Ti3Ir2AlO [Fd-3m] / GGA-PBEsol / heat of formation: -1.42 eV/atom
monoclinic KNaTiO$_{4}$ [Cc, no. 9] / HSE / heat of formation: -2.10 eV/atom
Bi2OS2 [Cmcm] / r²SCAN+D4 / heat of formation: -0.76 eV/atom
Ni6Pt24TlPb [P4/mmm] / r²SCAN / heat of formation: -0.07 eV/atom
perovskite NdCuO3 [Pnma] / r²SCAN / heat of formation: -2.22 eV/atom
trigonal Nb$_{4}$Ga$_{2}$In$_{3}$Li$_{3}$O$_{8}$ [P3, no. 143] / r²SCAN / heat of formation: -1.96 eV/atom
CaPbMgTe3 [C2/m] / r²SCAN / heat of formation: -1.11 eV/atom
monoclinic AlLaCaGeN$_{4}$ [P2$_{1}$, no. 4] / HSE / heat of formation: -0.99 eV/atom